Simulation summary

amorphous Ga2O3, O atom (bonded to 3 Ga; 3.53 Å from the defect) at interstitial H (charge +1; as a hydroxyl; nearest metals Ga at 2.5 Å, Ga at 2.6 Å, Ga at 2.9 Å, Ga at 3.0 Å and Ga at 3.3 Å)
functional: LAK on r2SCAN geometries
remark: such values missed their lab check; a learned potential made the glass
quadrupole coupling C_Q of ¹⁷O: 5.68 MHz

low-density non-crystalline InGaZnO4 (mass density 5.24 g/cm³), O atom (bonded to 2 In and 1 Ga; to 1 In, 1 Ga and 1 Zn without the defect; 3.01 Å from the defect) at an O vacancy holding two H (charge +2; as one H on metal and a hydroxyl; the missing O was bonded to 2 In and 2 Zn; nearest metals Zn at 1.9 Å, Zn at 2.0 Å, In at 2.3 Å, In at 2.7 Å and Ga at 3.5 Å)
functional: LAK on r2SCAN geometries
remark: such values missed their lab check; a learned potential made the glass
quadrupole coupling C_Q of ¹⁷O: 3.76 MHz

amorphous 3:1:2 indium-gallium-zinc oxide, O atom (bonded to 2 In and 1 Ga; to 1 In, 1 Ga and 2 Zn without the defect; 2.12 Å from the defect) at an O vacancy holding two H (charge +2; as one H on metal and a hydroxyl; the missing O was bonded to 1 In, 1 Ga and 2 Zn; nearest metals Zn at 1.7 Å, Ga at 2.0 Å, Zn at 2.1 Å, In at 3.0 Å and Ga at 3.4 Å)
functional: r²SCAN
remark: such values missed their lab check; a learned potential made the glass; includes a lasting rearrangement of the glass
quadrupole coupling C_Q of ¹⁷O: 5.13 MHz
field-gradient asymmetry η: 0.53

amorphous 2:1:1 indium-gallium-zinc oxide, O atom (bonded to 3 In; to 4 In without the defect; 3.04 Å from the defect) at an O vacancy holding one H (charge -1; as H on metal; the missing O was bonded to 3 In and 1 Zn; nearest metals Ga at 1.6 Å, In at 1.7 Å, In at 2.4 Å, Zn at 3.0 Å and In at 3.6 Å)
functional: HSE06 on r2SCAN geometries
remark: such values missed their lab check; a learned potential made the glass; metals trap two of the electrons, and in HSE06 such forms are almost never as stable as charge +1
quadrupole coupling C_Q of ¹⁷O: -5.62 MHz

amorphous 3:1:1 indium-gallium-zinc oxide, O atom (bonded to 2 In and 2 Zn at 2.00 to 2.30 Å), defect-free, quenched sample 2
functional: LAK on r2SCAN geometries
remark: such values missed their lab check; a learned potential made the glass; the sign means little, as η is near 1
quadrupole coupling C_Q of ¹⁷O: 1.93 MHz

amorphous 2:1:3 indium-gallium-zinc oxide, O atom (bonded to 4 In; 2.73 Å from the defect) at an O vacancy holding two H (charge +2; as one H on metal and a hydroxyl; the missing O was bonded to 1 In and 2 Zn; nearest metals Zn at 1.9 Å, In at 2.2 Å, Zn at 2.4 Å, In at 3.1 Å and Zn at 3.6 Å)
functional: HSE06 on r2SCAN geometries
remark: such values missed their lab check; a learned potential made the glass
quadrupole coupling C_Q of ¹⁷O: -2.68 MHz

a-GaZnO (Ga:Zn = 5:1), O atom (bonded to 3 Ga; 3.31 Å from the defect) at interstitial H (charge -1; as a hydroxyl; nearest metals Ga at 2.4 Å, Ga at 2.4 Å, Zn at 2.9 Å, Ga at 2.9 Å and Ga at 3.3 Å)
functional: r²SCAN
remark: such values missed their lab check; a learned potential made the glass; metals trap two of the electrons, and in HSE06 such forms are almost never as stable as charge +1
quadrupole coupling C_Q of ¹⁷O: 6.53 MHz
field-gradient asymmetry η: 0.17

amorphous In-Ga-Zn oxide (In:Ga:Zn = 2:1:2), O atom (bonded to 2 In, 1 Ga and 1 Zn; 2.60 Å from the defect) at an O vacancy (charge 0; the missing O was bonded to 1 In, 1 Ga and 2 Zn; nearest metals Zn at 1.6 Å, Ga at 1.8 Å, Zn at 1.8 Å, In at 2.9 Å and Zn at 3.4 Å)
functional: HSE06 on r2SCAN geometries
remark: such values missed their lab check; a learned potential made the glass
quadrupole coupling C_Q of ¹⁷O: 1.75 MHz